HISS predicts that a Si dangling bond (backed by three Si, a centre of the Pb family) with added Cl near the interface of SiO₂ layer on Si(110) (0.8 Å on the silicon side of interface no. 2) (remark: one site in one model; the site was built around H, so may be tight; a lower structure may be missing; not checked against measurements) has a ΔE_rxn for passivation (ref. molecular Cl₂, E_F at Si midgap, neg. = exothermic) of -1.79 eV and a passivation energy with HCl, releasing 1/2 H₂ (negative if exothermic, Fermi level at Si midgap) of -0.77 eV.
HISS predicts that N_O point defect close to the interface of amorphous HfO₂ on amorphous InGaZn₄O₇ (a-InGaZn₄O₇ side, 1.9 Å from interface 2, local coordination 1 Ga + 1 In + 2 Zn) (remark: one site in one model; a nearby site is lower; a lower state of another sort isn't counted; includes a wider rearrangement of the stack; not converged with the cell's size; the same calculation in HSE06 missed its lab check) has a thermodynamic charge-state transition energy (+5/-1) measured from the valence band top of amorphous InGaZn₄O₇ of 2.34 eV.
ωB97M-V/SMD//B3LYP-D4 gives aqueous-phase scission of the silicon–germanium bond in Si(GeH₃)(SiH₃)(OH)-GeH₃ (a molecular model for SiGe) by the F⁻ ion (plus 3 explicit H2O, etchant conc. 1 M, proceeding associatively) (remark: this method missed its lab check) a G_rel of the reactant complex (RC) at 25 °C, with the infinitely separated reactants set to zero of 21.2 kJ/mol, a G(first intermediate, adduct) − G(separated reactants) at 25 °C of 29.3 kJ/mol, a relative Gibbs energy ΔG of INT2 (bond cleaved, incoming group bound to the central atom, 25 °C, separated reactants as zero) of 32.7 kJ/mol, a ΔG‡ for H transfer via TS3 measured from the separated reactants at 25 °C of 41.8 kJ/mol and a Gibbs free energy of the product complex relative to the separated reactants at 25 °C of -40.5 kJ/mol.
PBE0-D3(BJ)//ωB97X-D3(BJ) predicts that the bimolecular gas-phase exchange MoBr₄ + SiH(CH₃)₃ → MoHBr₃ + SiBr(CH₃)₃ (remark: not checked against measurements) has a transition-state enthalpy relative to the separated reactants at 298 K for the triplet pathway of 55.6 kJ/mol.
r2SCAN+rVV10 gives the Mo(110)/w-Al₀.₆₇Sc₀.₃₃N(0001)/Mo(110) capacitor in short circuit (8 cation planes thick, ordered alloy with zigzag chains of the rarer cation, bcc Mo strained to fit the film, abrupt single-domain model, with 1/3 H added for each outermost cation at its top interface, polarized away from the top interface) (remark: not checked against measurements) a P_z(mid-film structure) − P_z(layered hexagonal) at zero field of 108.3 μC/cm², a D (mid-film) of 109.2 μC/cm², an out-of-plane strain ε_zz in the middle of the film (vs. bulk at the same in-plane lattice constants) of 0.3 % and a mean bulk cation–anion polar displacement along the out-of-plane direction of 0.50 Å.
rev-vdW-DF2 predicts that COOH adsorbed on Mo(110) precovered with 1.7 C6H6 per nm² (1.75 nm² cell) has a q_Bader(ads) of -0.99 e, a ΔΦ_ads of 0.11 eV and a top harmonic vibrational frequency of the adsorbed species of 3540 cm-1.
LAK on r2SCAN geometries predicts that an O atom (bonded to 1 Ga and 3 Zn; 3.38 Å from the defect) at an O vacancy (charge 0; the missing O was bonded to 1 Ga and 3 Zn; nearest metals Zn at 1.6 Å, Zn at 1.7 Å, Ga at 1.8 Å, Zn at 2.3 Å and Zn at 3.5 Å) in amorphous Ga-Zn oxide (Ga:Zn = 1:2) (remark: such values missed their lab check; a learned potential made the glass) has a C_Q(¹⁷O) of -3.46 MHz.
r2SCAN on HSE06 geometries predicts that an interstitial H atom neighboring Hf-site Y (Hᵢ–Y(Hf)) in baddeleyite-type HfO₂ (charge -1, spin 1/2, about C1 symmetry, nucleus: Hf with 7 O at 2.05 to 2.24 Å, 3.54 Å from the atom with the most spin) (remark: hardly checked against measurements for such a metal; this charge is never the stable one; the orbital term is left out, and may be large; the isotropic part lacks core polarization) has a ¹⁷⁷Hf isotropic hyperfine parameter a_iso of 11.2 MHz and an axial part (A∥ − A_iso)/2 of the ¹⁷⁷Hf hyperfine tensor of -0.38 MHz.
hybrid DFT (HSE06) gives an interstitial F atom neighboring Si-site Ge (Fᵢ–Ge(Si)) in α-quartz O₂Si (energetically preferred configuration in each charge state) (remark: not checked against measurements) a minimum principal component of the elastic dipole tensor, charge state -1, Fermi level at the valence band maximum (positive for expansion) of 1.2 eV, an elastic dipole P_mid (intermediate eigenvalue, positive for outward expansion of the crystal), charge -1, E_F = VBM of 5.5 eV and an elastic dipole tensor, max. principal value (q = -1, E_F at VBM, > 0 for expansion) of 8.6 eV.
BEEF-vdW on rev-vdW-DF2 geometries predicts that an ordered monolayer of the sulfonic acid C4H10O3S (R-SO3H → RSO3* + H*, R = butyl, H* on a surface anion) on unmodified AlN (101̄0) surface (remark: not checked against measurements; a small difference, which magnifies errors) has a reaction energy per additional molecule as coverage goes from 2.59 to 3.24 nm⁻² (negative if favourable) of -5.1 eV and a reaction energy per additional molecule as coverage goes from 3.24 to 4.32 nm⁻² (negative if favourable) of -2.5 eV.
DD-r2SCAN predicts that Cu on Si's site in 3C-SiC in F-43m (net spin 2 μB at charge +1 and 3 μB at charge 0) (remark: the spin is unsure; such values missed their lab check) has a Franck–Condon relaxation energy in charge state +1 after a vertical transition from charge state 0 of 0.19 eV, a Huang–Rhys factor for lattice relaxation after the charge-state change 0 → +1, evaluated in charge state +1 of 2.7, an effective phonon frequency ħΩ for charge state +1 in the +1/0 configuration coordinate diagram of 53 meV, a Franck–Condon relaxation energy in charge state 0 after a vertical transition from charge state +1 of 0.20 eV, a Huang–Rhys factor for lattice relaxation after the charge-state change +1 → 0, evaluated in charge state 0 of 2.8 and an effective phonon frequency ħΩ for charge state 0 in the +1/0 configuration coordinate diagram of 56 meV.
harmonic transition-state theory on optB88-vdW//rev-vdW-DF2 gives the reaction Ru(PhEt)(chd)* + O* → Ru(cyclo[CH2CHCHCHCHCH])(PhEt)* + OH* on Ru(10-11) (PhEt: ethylbenzene, chd: 1,3-cyclohexadiene) (remark: the same calculation in rev-vdW-DF2 missed its lab check on barriers; an adsorbed state has a lower form, perhaps behind a barrier; a lower path, on which other bonds change too, may exist) a log10(k_f/s⁻¹) at 200 °C, per site at unit coverages of -7.3, a log10(k_f/s⁻¹) at 300 °C, per site at unit coverages of -3.7 and a log10(k_f/s⁻¹) at 400 °C, per site at unit coverages of -1.1.